Pbcn-phase HfO2 with Al substituting 12.5% of the cations, compensated by O vacancies at 3.12% of O sites, zero pressure, one Hf28Al4O62 SQS by HSE06 on r2SCAN+rVV10 geometries (remark: not checked against measurements) → calculated band gap (counting any defect levels) 5.6 eV
Pb-doped m-HfO2 (P21/c), 9.38 cat% Pb, with 4.69% compensating O vacancies, zero pressure, one Hf29Pb3O61 SQS by HSE06 on r2SCAN+rVV10 geometries (remark: not checked against measurements) → calculated band gap (counting any defect levels) 3.9 eV